First-principles data

At the PET-OMat-S (machine-learned potential) level, BaPb3Ca4Te8 (space group I4/mmm) shows a Hill shear modulus of 21.01 GPa, a VRH-averaged elastic modulus E of 52.80 GPa, a maximum zone-centre vibrational frequency of the computational cell of 175.2 cm^-1, a ΔH$_{mix}$ relative to BaCaTe$_{2}$ (P4/mmm) and PbCaTe$_{2}$ (P4/mmm) of 5.737 meV atom⁻¹, a Poisson's ratio ν$_{H}$ in the Hill approximation of 0.257 and an aggregate compressional wave velocity V$_{P}$ of 3.360 km/s.
According to MACE-MPA-0 (machine-learned potential), triclinic Ca$_{3}$SiO$_{4}$Br$_{2}$ (space group P$\bar{1}$) has a Hill shear modulus of 18.15 GPa, a VRH-averaged elastic modulus E of 46.88 GPa, a Poisson's ratio ν$_{H}$ in the Hill approximation of 0.291, an aggregate compressional wave velocity V$_{P}$ of 4.302 km/s, a polycrystalline shear wave velocity of 2.334 km/s and a Debye temperature from elastic constants of 292.9 K.
At the HSE06 level, monoclinic Rb$_{2}$Li$_{4}$Ac$_{2}$BiSb$_{3}$ (space group Cm) shows a Hill shear modulus of 19.44 GPa, a VRH-averaged elastic modulus E of 46.17 GPa, a ΔH$_{mix}$ relative to RbLi$_{2}$AcBi$_{2}$ (P$\bar{3}$m1) and RbLi$_{2}$AcSb$_{2}$ (P$\bar{3}$m1) of 0.699 meV atom⁻¹, a Poisson's ratio ν$_{H}$ in the Hill approximation of 0.188, an aggregate compressional wave velocity V$_{P}$ of 3.107 km/s and a polycrystalline shear wave velocity of 1.927 km/s.
At the r2SCAN level, rhombohedral MnCo$_{4}$Te$_{6}$ (space group R$\bar{3}$) (remark: not the ground state; doubtful) shows a Hill shear modulus of 32.35 GPa, a VRH-averaged elastic modulus E of 84.89 GPa, an elastic modulus C$_{11}$ of 123.2 GPa, an elastic modulus C$_{12}$ of 41.04 GPa, an elastic modulus C$_{13}$ of 63.46 GPa and an elastic modulus C$_{33}$ of 95.07 GPa.